We ran r2SCAN on HgCrPoO$_6$ [C2/c, #15] and found that its energy of formation is -1.09 eV/atom. We ran r2SCAN+U on CoV$_3$(PO$_4$)$_6$ [P1, #1] and found that its energy of formation is -2.27 eV/atom. We ran r2SCAN+U on Ca$_3$V$_2$Si$_4$O$_{14}$ [C2/c, #15] and found that its energy of formation is -3.13 eV/atom. When Zr2Zn3In3 [Pmmm] is calculated with r2SCAN, the energy of formation is -0.36 eV/atom. When Ba$_4$NpHf$_3$O$_{12}$ [Im$\bar{3}$m, #229] is calculated with r2SCAN, the energy of formation is -3.57 eV/atom. We ran r2SCAN on YCoSi$_3$ [I4mm, #107] and found that its energy of formation is -0.62 eV/atom. When C$_4$H$_6$N$_{14}$Ni [P$\bar{1}$, #2] is calculated with r2SCAN+rVV10, the energy of formation is 0.21 eV/atom. When PtBi$_3$ [Im$\bar{3}$, #204] is calculated with r2SCAN+rVV10, the energy of formation is -0.15 eV/atom. When Ca$_2$Rh$_3$ [Cmce, #64] is calculated with r2SCAN, the energy of formation is -0.36 eV/atom. We ran r2SCAN on Zr6SiBi2 [P-62m] and found that its energy of formation is -0.61 eV/atom. When Sn$_3$MoF$_9$ [Cc, #9] is calculated with r2SCAN+U, the energy of formation is -2.50 eV/atom. We ran r2SCAN on Sr2TiSnO6 [Fm-3m] and found that its energy of formation is -2.95 eV/atom. When TiTa$_3$Ru$_4$ [Pmmm, #47] is calculated with r2SCAN, the energy of formation is -0.46 eV/atom. When Zn$_5$Ga$_3$Al$_3$ [C2, #5] is calculated with r2SCAN, the energy of formation is 0.11 eV/atom. When Rb$_2$BiUTe$_4$ [P2/m, #10] is calculated with r2SCAN+rVV10, the energy of formation is -0.98 eV/atom. When CsKZrS$_3$ [C2/c, #15] is calculated with r2SCAN+rVV10, the energy of formation is -1.74 eV/atom.